β-boron trioxide | QSGW | calculated band gap: 13.5 eV; vs measured: B2O3 (amorphous): optical gap 7.2 eV (UV absorption edge)
monoclinic Ba2IrCuGe2 [P21, no. 4] | PBE | volume: 26 Å³ per atom
rhombohedral Ni2RhTiO6 [R3, no. 146] | r2SCAN+U | density: 5.99 g/cm³ | energy above competing phases: 61 meV/atom | states at Fermi level: 0.35 per eV per atom
Cs2Ge2O3 [I213] | derived from G₀W₀@HSE06 | widening of HSE06's gap by G0W0: 1.15 eV
olivine-type calcium orthogermanate | HSE06 | calculated least direct gap: 5.55 eV
monoclinic Sr3Si2As4 [C2/c, no. 15] | r2SCAN | density: 4.21 g/cm³ | energy above competing phases: -55 meV/atom | cohesive energy: 3.92 eV/atom
tetragonal BaMgCoIn4 [P4/mmm, no. 123] | r2SCAN | volume: 26 Å³ per atom
Zn2TaN3 [Cmc21] | r2SCAN | formation energy: -0.7 eV per atom